* protolytic ligand substitution of AlF₃(g) with (CH₃)₃CNH₂(g) that produces Al((CH₃)₃CNH)F₂(g) and releases HF(g): ωB97X-D3(BJ) newly formed Al–N bond distance in product 1 1.75 Å, Mayer bond order between the newly bonded Al and N atoms in the first product 1.27, Hirshfeld charge of Al in the first product 0.72 e, length of the newly formed H–F bond in the second product 0.93 Å, Mayer bond order of the second product's new hydrogen–fluorine bond 0.97
* monoclinic Ga₂O₃, silicon–carbon complex (Si_Ga–C_O), charge 0, spin 1/2, on the Ga site with 4 O at a mean 1.84 Å and the O site with 3 Ga at a mean 1.87 Å, about C1 symmetry, nucleus: Si with 3 O at 1.67 to 1.68 Å and 1 C at 1.77 Å, part of the defect, 1.77 Å from the atom with the most spin: DFT-HSE06 (remark: the isotropic part lacks core polarization) weakest principal silicon-29 hyperfine coupling 42.0 MHz, median-magnitude eigenvalue of A(²⁹Si) 48.9 MHz, largest-magnitude principal value of the ²⁹Si hyperfine tensor 49.3 MHz
* elementary step SiHCl₃(ads) → SiCl₃(ads) + H(ads) on PF₃-precovered (2.9 nm⁻²) δ-Ni₂Si(100) with Ni termination, indexed in the b < a < c setting, periodic surface cell of 1.05 square nanometres: harmonic transition-state theory on optB88-vdW//rev-vdW-DF2 (remark: the same calculation in rev-vdW-DF2 missed its lab check on clean surfaces' barriers; the layer rearranges into a higher form than its reference, and a lower one may exist; an adsorbed state may be short-lived; it may split as it lands) lg(k_fwd/s⁻¹) at 200 °C 12.9, lg(k_fwd/s⁻¹) at 300 °C 12.9, lg(k_fwd/s⁻¹) at 400 °C 13.0
* W_Ge-doped rutile-type GeO₂ (P42/mnm) at 2.08% Ge-site occupancy (7.5×10^20 cm^-3), neutral dopant array, unrelaxed cell (undoped r2SCAN lattice), site symmetry mmm, SOC off: DFT-r2SCAN (remark: the same calculation in HSE06 missed its lab check; another form is close in energy, and other methods may prefer it; dopant states pin the Fermi level, so the carrier count is an estimate) optical band gap widening of the undoped host with the same number of electrons in the rigid-band model 0.286 eV, optical effective mass for the same electron doping modeled by a rigid Fermi-level shift in the undoped host 0.299 m₀, bare plasma frequency ω_p of the pristine host under rigid-band n-type doping to the same carrier density 0.615 eV
* hexagonal Ti₂AlN [No. 194], MAX phase: RPBE lattice constant a 3.012 Å, lattice parameter c 13.735 Å; vs experiment: a = 2.98, c = 13.61 Å (MAX phase)
* Hf(HBr)(NH)Br₃(ads) → Hf(NH)Br₃(ads) + HBr(ads) on mixed-terminated (Hf/N) HfN(100): r2SCAN+rVV10//rev-vdW-DF2 (remark: the same calculation in rev-vdW-DF2 missed its lab check; freeing the products takes more than this barrier; only an estimate, as no saddle converged; a reactant or product has no intact minimum) activation energy (E_a) relative to the adsorbed reactant state 0.32 eV
* otherwise clean AlAs(110), reaction H* + H* → H2(g) (recombinative desorption) at two top atoms that face each other across a trough (Al-H and As-H), 1.36 nm² cell: r2SCAN+rVV10 (remark: its k-points omit Γ, so the gap may be too wide) energy of the slab's lowest unoccupied state relative to the vacuum level after reaction and removal of any gas-phase product -3.96 eV
* reaction Ni(iPr-dad)2* → Ni(iPr-dad)* + iPr-dad* on Ni/Si-terminated NiSi(111) precovered with 3.9 Cl per nm², 1.54 nm² cell, iPr-dad: 1,4-diisopropyl-1,4-diazabutadiene: RPBE//rev-vdW-DF2 (remark: includes a transfer of charge that depends on the cell, and is probably overstated; the search may have missed a lower arrangement of the layer; the reactant is unbound in this method, so this means little) activation energy (E_a) relative to the adsorbed reactant state 1.69 eV
* hexagonal TiB₂ [No. 191], interstitial carbon diffusion, highest-energy transition state of (001) in-plane migration, C with 2 B and 3 Ti neighbors: DFT-r2SCAN lower vibrational energy ħω of C perpendicular to the migration path (host atoms fixed) 93 meV, vibrational quantum of C for the higher of two modes orthogonal to the reaction coordinate (rigid host) 109 meV
* amorphous In-Ga-Zn oxide (In:Ga:Zn = 5:1:6), O atom (bonded to 1 In, 1 Ga and 1 Zn; 2.84 Å from the defect) at an O vacancy with one H 2.7 Å away (charge -1; as H on metal; the missing O was bonded to 1 In, 1 Ga and 1 Zn; the metals nearest to the vacant site are Ga at 1.6 Å, Zn at 1.7 Å, In at 2.3 Å, Zn at 3.2 Å and Zn at 3.7 Å): HSE06 on r2SCAN geometries (remark: such values missed their lab check; a learned potential made the glass; it may ionize in a larger cell; metals trap two of the electrons, and in HSE06 such forms are almost never as stable as charge +1) ¹⁷O quadrupolar coupling constant C_Q -3.74 MHz
* w-AlN, silicon–oxygen complex (Si_Al–O_N), charge +1, spin 1/2, about Cs symmetry, nucleus: Si with 3 N at 1.78 Å, part of the defect and with the most spin: DFT-HSE06 (remark: this charge is never the stable one) local spin population from Voronoi analysis 0.504 electrons, atomic s spin population ρ_s (PAW sphere) 0.096 electrons, local p-channel spin population (PAW-sphere projection) 0.174 electrons, d contribution to the site's PAW-sphere spin magnetisation 0.008 electrons
* amorphous In-Ga-O with In:Ga = 1:1, O atom (bonded to 1 In and 2 Ga at 1.82 to 2.16 Å), quenched, defect-free, sample ID 5: HSE06 on r2SCAN geometries (remark: such values missed their lab check; a learned potential made the glass) ¹⁷O quadrupolar coupling constant C_Q 3.72 MHz
* reaction Al(N(CH3)2)3* → Al(N(CH3)2)2* + N(CH3)2* on Al-terminated θ-CuAl2(001) precovered with 2.2 acac per nm², 1.83 nm² cell, acac: acetylacetonate: harmonic transition-state theory on rev-vdW-DF2 (remark: this method missed its lab check on clean surfaces' barriers; the surface itself rearranges; the layer rearranges into a higher form than its reference, and a lower one may exist; the layer has a lower arrangement that the search missed; may be too fast, as any rise to the separated fragments isn't counted) lg(k_fwd/s⁻¹) at 200 °C -3.4, lg(k_fwd/s⁻¹) at 300 °C -0.5, lg(k_fwd/s⁻¹) at 400 °C 1.5
* bare W(110), ordered monolayer of the carboxylic acid C3H6O2 (R-COOH → RCOO* + ½ H2, R = ethyl): BEEF-vdW on rev-vdW-DF2 geometries (remark: not checked against measurements; a small difference, which magnifies errors; at one density or more, a carboxylate has bent over, and binds through its carbon too) incremental reaction energy per added molecule (3.54 → 4.04 nm⁻², negative if exothermic) -2.9 eV
* initially bare Ge(100), with buckled dimers (p(2×2)), then modified (added HBr: 3.1 per nm²), recoil ejection of Br from the surface, kick along the outward normal to the Br atom, which has 1 Br-Ge bond to the surface and is outermost, 1.28 nm² cell at 0 K, one trajectory after a recoil of 3.901 eV: r2SCAN molecular dynamics local magnetic moment in the atomic spheres of the Br at 18.39 fs 0.00 μB, local magnetic moment in the atomic spheres of the Br at 38.19 fs 0.00 μB, local magnetic moment in the atomic spheres of the Br at 62.39 fs 0.00 μB, local magnetic moment in the atomic spheres of the Br at 93.19 fs 0.33 μB, local magnetic moment in the atomic spheres of the Br at 132.79 fs 0.41 μB
* SnF4(001), reaction Sn* + 4 F* + 2 SiH4(g) → Sn vacancy + SnH2F2(g) + 2 SiH3F(g) at a top Sn atom (originally bonded to 6 F), 1.65 nm² cell: RPBE//r2SCAN+rVV10 (remark: r2SCAN+rVV10 missed its lab check on which materials etch) net reaction energy per atom removed -0.12 eV
* amorphous In-Zn oxide (In:Zn = 1:1), O atom (neighbours Zn at 1.95 Å (which has 4 O), Zn at 1.99 Å (4 O), In at 2.11 Å (5 O), Zn at 2.21 Å (5 O); 3.24 Å from the defect) at an O vacancy holding one H (charge -1; as H on metal; the missing O was bonded to 1 In and 2 Zn; nearest metals Zn at 1.8 Å, In at 2.4 Å, Zn at 2.4 Å, In at 3.4 Å and Zn at 3.7 Å): HSE06 ΔSCF on r2SCAN geometries (remark: not checked against measurements; a learned potential made the glass; it may ionize in a larger cell; metals trap two of the electrons, and in HSE06 such forms are almost never as stable as charge +1; without the cell's charged background, about 0.2 eV higher per unit of positive charge) O 1s XPS binding energy shift vs. the mean over O atoms in the defect-free film -0.36 eV
* rutile TiO2 [P42/mnm], Pd on Ti's site, net spin 0 μB at charge 0 and 1 μB at charge -1: DD-r2SCAN (remark: depends on the cell's size; such values missed their lab check) E(q = 0, R_eq of q = -1) − E(q = 0, R_eq of q = 0) 0.96 eV, mean number of phonons emitted (Huang–Rhys factor) on relaxing in charge state 0 from the charge -1 geometry 17, energy of the effective phonon mode at charge 0, 1D configuration coordinate for the 0/-1 transition 49 meV, E(q = -1, R_eq of q = 0) − E(q = -1, R_eq of q = -1) 0.90 eV, mean number of phonons emitted (Huang–Rhys factor) on relaxing in charge state -1 from the charge 0 geometry 16, energy of the effective phonon mode at charge -1, 1D configuration coordinate for the 0/-1 transition 48 meV
* an adatom of Pt on free-standing monolayer 1T-SnSe2: dielectric-dependent range-separated hybrid r2SCAN favoured charge state q for E_F in the middle of the gap 0.00 e, largest stable q (signed) 2 e, lowest accessible stable charge state q 0.00 e
* calcium and silicon co-doped Al₀.₇₅Sc₀.₂₅N, hexagonal BN-like polymorph with planarity enforced, 2.08% and 2.08% of cation sites respectively, fully relaxed, single Al₃₄Sc₁₂SiCaN₄₈ SQS: r2SCAN+rVV10 CN_eff(Si) 4.5, average bond distance of Si to its bonded neighbors 1.851 Å, CN_eff(N) 4.5, average bond distance of N to its bonded neighbors 1.997 Å
* clean Ti(0001) single-crystal surface, ordered monolayer of the thiol C4H10S (R-SH → RS* + ½ H2, R = butyl): BEEF-vdW on rev-vdW-DF2 geometries (remark: this kind of calculation missed its lab check; r2SCAN+rVV10's magnetism here may be an artefact; at one density or more, without spin, though the layer may be magnetic) grafting density giving the lowest per-molecule energy (of 3.85, 4.49 and 5.39) 3.85 molecules/nm²
* gas-phase ion-pair formation e⁻ + WCl₅(py) → WCl₄(py)⁺ + Cl⁻ + e⁻, py: pyridine: B2GP-PLYP-D3(BJ)//ωB97X-D3(BJ) (remark: not checked against measurements) thermochemical threshold E_th(0 K) 6.52 eV
* hexagonal La₂O₃ [No. 164], strontium–hafnium complex (Sr_La–Hf_La), charge +1, spin 1/2, about C1 symmetry, nucleus: La with 8 O at 2.34 to 2.86 Å, 2.81 Å from the atom with the most spin: DD-PBE0 on HSE06 geometries (remark: a lower, rearranged state exists) local spin population from Voronoi analysis -0.006 electrons
* ligand exchange reaction [Mo(H₂O)₆]³⁺ + C₂H₃O₂⁻ → [Mo(C₂H₃O₂)(H₂O)₅]²⁺ + H₂O in water, ligand, in any protonation state: acetate: r2SCAN-D4/SMD//B3LYP-D4 with 12 explicit outer waters (remark: the same calculation in ωB97M-V/SMD missed its lab check; the method's mean absolute error on like measurements is 2.9 log units) base-10 logarithm of the binding constant K at 25 °C 7.5
* amorphous Ga-Zn-O with Ga:Zn = 1:2, Zn atom (bonded to 4 O; 3.53 Å from the defect) at an O vacancy holding one H (charge +1; as H on metal; the missing O was bonded to 1 Ga and 2 Zn; nearest metals Ga at 1.8 Å, Zn at 1.9 Å, Zn at 2.6 Å, Zn at 3.4 Å and Ga at 3.4 Å): DFT-r2SCAN (remark: not checked against measurements; a learned potential made the glass; without the cell's charged background, about 0.2 eV higher per unit of positive charge; with the core hole its sign may differ) initial-state Zn 1s core-level binding energy shift relative to the Zn average in the defect-free film 0.08 eV, initial-state Zn 1s core-level shift (CLS) from the same atom's binding energy in the pristine structure 0.06 eV
* cubic CoSi₂ [No. 225], vanadium incorporated on the silicon sublattice, rich limits from the elemental reference phases or the onset of spontaneous vacancy formation, neglecting secondary compound phases: PBEsol on r2SCAN geometries (remark: not checked against measurements) defect formation energy of dissolved V, Co-rich chemical potentials, bulk V reference -0.55 eV, defect formation energy of dissolved V, Si-rich chemical potentials, bulk V reference 0.32 eV
* amorphous In-Ga-Zn oxide (In:Ga:Zn = 10:1:1), O atom (bonded to 3 In and 1 Ga; 3.65 Å from the defect) at an O vacancy (charge +2; the missing O was bonded to 4 In; nearest metals In at 2.1 Å, In at 2.2 Å, In at 2.5 Å, In at 2.7 Å and In at 3.0 Å): HSE06 on r2SCAN geometries (remark: such values missed their lab check; a learned potential made the glass; includes a lasting rearrangement of the glass) ¹⁷O quadrupolar coupling constant C_Q 2.09 MHz
* sinoite (Si₂N₂O), carbon–boron complex (C_N–B_Si), charge -1, spin 1/2, about C1 symmetry, nucleus: Si with 1 O at 1.64 Å, 2 N at 1.73 to 1.74 Å and 1 C at 1.81 Å, 1.81 Å from the atom with the most spin: r2SCAN on HSE06 geometries (remark: the isotropic part lacks core polarization) isotropic HFCC of ²⁹Si 40.5 MHz, axial component b of the ²⁹Si hyperfine tensor (A∥ = a + 2b) -2.01 MHz
* hydroxylated monoclinic HfO2(-111), with 2.3 terminal OH and 2.3 bridging OH per nm², band of the umbrella of CH3 bonded to In (2 modes per cell) at the reacting site after the step O-H* + InMe3 → O-InMe2* + CH4, 1.3 nm² cell: r2SCAN+rVV10 (remark: such values missed their lab check in r2SCAN+rVV10; noisy force constants; the product may have lower forms) harmonic wavenumber of the lowest mode in the band 1175 cm^-1, ω_harm (highest mode of the band) 1188 cm^-1
* α-cristobalite SiO2(101) with 4.9 Cl per nm², etch step (*O)3SiCl + Cl2(g) → (*O)2SiCl2 + *OCl (Cl2 breaking the Si-O back bond), 1.63 nm² cell: transition-state theory on HSE06-D3(BJ)//r2SCAN+rVV10 (remark: r2SCAN+rVV10 missed its lab check on barriers; a lower path may exist) log₁₀[r(1 Torr, 25 °C)/s⁻¹] for reaction from the gas phase (r per free site) -49.6, log₁₀[r(1 Torr, 250 °C)/s⁻¹] for reaction from the gas phase (r per free site) -27.6, log₁₀[r(1 Torr, 600 °C)/s⁻¹] for reaction from the gas phase (r per free site) -15.7, log10 k (k in s⁻¹, reaction from the adsorbed state, 25 °C) -44.1, log10 k (k in s⁻¹, reaction from the adsorbed state, 250 °C) -20.4, log10 k (k in s⁻¹, reaction from the adsorbed state, 600 °C) -7.8
* amorphous Ga-Zn-O with Ga:Zn = 5:1, O atom (bonded to 3 Ga; 3.97 Å from the defect) at interstitial H (charge +1; as a hydroxyl; nearest metals Ga at 2.4 Å, Ga at 2.5 Å, Ga at 2.7 Å, Ga at 3.1 Å and Ga at 3.4 Å): LAK on r2SCAN geometries (remark: such values missed their lab check; a learned potential made the glass; includes a lasting rearrangement of the glass) ¹⁷O quadrupolar coupling constant C_Q 4.33 MHz
* cubic Y₂O₃, hydrogen–germanium complex (Hᵢ–Ge_Y), charge +1, spin 1/2, on the Y site with 6 O at a mean 2.28 Å, about C1 symmetry, nucleus: Y with 6 O at 2.22 to 2.33 Å, 3.71 Å from the atom with the most spin: PBEsol on HSE06 geometries (remark: this charge is never the stable one) local spin population from Voronoi analysis 0.010 electrons